First-principles data

With HSE06, we obtain for In₃I₂Cl (I4/mmm, No. 139) a theoretical band gap of 1.4 eV.

With HSE06, we obtain for TaNbS₄ (Pm, No. 6) a theoretical band gap of 0.5 eV.

Calculations on HgC₄N₃H₅Cl₂ (P2₁/m, No. 11) with HSE06 yield a theoretical band gap of 3.7 eV.

Calculations on Ra₄NpN₅ (I4, No. 79) with HSE06 yield a theoretical band gap of 1.5 eV.

With HSE06, we obtain for NaCa₃OsO₆ (R3̄c, No. 167) a theoretical band gap of 2.7 eV.

Calculations on C₁₄H₁₀Cl₂N₂ (P2₁/c, No. 14) with HSE06 yield a theoretical band gap of 3.0 eV.

Calculations on SrSnGeBr6 (P42nm) with r2SCAN+rVV10 yield a theoretical band gap of 2.5 eV.

Calculations on GdDySe₂I₂ (Pmm2, No. 25) with HSE06 (remark: 4f levels left out) yield a theoretical band gap of 3.0 eV.